Computed values

Crystal & Space group & Functional & Result \\
\hline
Mn(N$_2$H$_4$)(SO$_4$) & Pccn, orthorhombic & r2SCAN & average Bader volume of Mn 10.2 Å3; average Bader volume of N 12.3 Å3; average Bader volume of H 3.2 Å3; average Bader volume of S 3.5 Å3; average Bader volume of O 15.6 Å3 \\
ScZrTi$_2$Bi$_2$ & I4mm, tetragonal & r2SCAN & density 8.13 g/cm^3 \\
Hf$_2$AuSb$_3$ & P$\bar{4}$m2, tetragonal & r2SCAN & volume-normalised absorption cross-section of a small spherical particle in water over 400–700 nm 13 μm²/μm³; volume-normalised absorption cross-section of a small spherical particle in water over 700–1350 nm 6.0 μm²/μm³ \\
Mg8Zn2In & Immm & r2SCAN & volume-normalised absorption cross-section of a small spherical particle in water over 400–700 nm 6.6 μm²/μm³; volume-normalised absorption cross-section of a small spherical particle in water over 700–1350 nm 2.5 μm²/μm³ \\